Simulation summary

DFT (r2SCAN) run on Mg(HSeO₃)₂ (P2₁/c, monoclinic) finished: gap slope with pressure = -31.7 meV/GPa, theoretical gap slope with log volume = 1.32 eV, theoretical least direct gap slope with log volume = 1.34 eV, hydrostatic bulk modulus = 41.6 GPa
r2SCAN+U run on Co3O3(PO4) (R3m) finished: gap slope with pressure = 18.6 meV/GPa, theoretical gap slope with log volume = -2.86 eV, log moment slope with log volume = 0.14, hydrostatic bulk modulus = 154 GPa
r2SCAN+rVV10 run on Rb₈As₂Se (Immm, orthorhombic) finished: gap slope with pressure = 122 meV/GPa, theoretical gap slope with log volume = -1.80 eV, theoretical least direct gap slope with log volume = -2.45 eV, hydrostatic bulk modulus = 14.7 GPa
DFT (r2SCAN) run on Li₃TaO₄ (C2/m, monoclinic) finished: gap slope with pressure = -24.0 meV/GPa, theoretical gap slope with log volume = 2.24 eV, theoretical least direct gap slope with log volume = 2.08 eV, hydrostatic bulk modulus = 93.4 GPa
DFT (r2SCAN) run on Rb2CdP2O7 (P21/c) finished: gap slope with pressure = 83.0 meV/GPa, theoretical gap slope with log volume = -2.82 eV, theoretical least direct gap slope with log volume = -3.22 eV, hydrostatic bulk modulus = 34.0 GPa
DFT (r2SCAN) run on Ca₂In₂O₅ (Ima2, orthorhombic) finished: gap slope with pressure = 20.3 meV/GPa, theoretical gap slope with log volume = -2.34 eV, theoretical least direct gap slope with log volume = -2.34 eV, hydrostatic bulk modulus = 115 GPa
DFT (r2SCAN) run on ZnBe₃Se₄ (P-43m, cubic) finished: gap slope with pressure = -24.8 meV/GPa, theoretical gap slope with log volume = 1.88 eV, theoretical least direct gap slope with log volume = 1.88 eV, hydrostatic bulk modulus = 75.8 GPa
r2SCAN+U run on ZnVO(SeO₃)₂ (P2₁/c, monoclinic) finished: gap slope with pressure = -134 meV/GPa, theoretical gap slope with log volume = 4.58 eV, theoretical least direct gap slope with log volume = 4.57 eV, log moment slope with log volume = 0.27, hydrostatic bulk modulus = 34.2 GPa
r2SCAN+rVV10 run on C₁₄H₂₄Ag₂F₄O₄S₄ (P-1, triclinic) finished: gap slope with pressure = -139 meV/GPa, theoretical gap slope with log volume = 2.21 eV, theoretical least direct gap slope with log volume = 2.05 eV, hydrostatic bulk modulus = 15.9 GPa
r2SCAN+rVV10 run on C₅H₈CuO₅ (P2₁/c, monoclinic) finished: gap slope with pressure = -4.1 meV/GPa, theoretical gap slope with log volume = 0.09 eV, theoretical least direct gap slope with log volume = 0.06 eV, log moment slope with log volume = -0.01, hydrostatic bulk modulus = 22.0 GPa
DFT (r2SCAN) run on La₂Ti₃O₉ (P6₃/m, hexagonal) finished: gap slope with pressure = -22.9 meV/GPa, theoretical gap slope with log volume = 1.12 eV, hydrostatic bulk modulus = 48.7 GPa
DFT (r2SCAN) run on BaPr₂In₂O₇ (P4₂/mnm, tetragonal) (remark: 4f levels left out) finished: gap slope with pressure = 48.9 meV/GPa, theoretical gap slope with log volume = -6.78 eV, theoretical least direct gap slope with log volume = -6.78 eV, hydrostatic bulk modulus = 139 GPa
DFT (r2SCAN) run on GaMo₄S₈ (R3m, rhombohedral) finished: gap slope with pressure = -15.4 meV/GPa, theoretical gap slope with log volume = 1.50 eV, theoretical least direct gap slope with log volume = 0.98 eV, log moment slope with log volume = 0.48, hydrostatic bulk modulus = 97.4 GPa
DFT (r2SCAN) run on LaAuOSe (P4bm, tetragonal) finished: gap slope with pressure = 31.7 meV/GPa, theoretical gap slope with log volume = -2.37 eV, theoretical least direct gap slope with log volume = -2.37 eV, hydrostatic bulk modulus = 74.9 GPa
DFT (r2SCAN) run on PbFCl-type CaClF finished: gap slope with pressure = -0.7 meV/GPa, theoretical gap slope with log volume = 0.04 eV, theoretical least direct gap slope with log volume = 0.06 eV, hydrostatic bulk modulus = 53.8 GPa
r2SCAN+rVV10 run on SiAsS₃ (C2/m, monoclinic) finished: gap slope with pressure = 60.6 meV/GPa, theoretical gap slope with log volume = -1.06 eV, theoretical least direct gap slope with log volume = -0.94 eV, hydrostatic bulk modulus = 17.5 GPa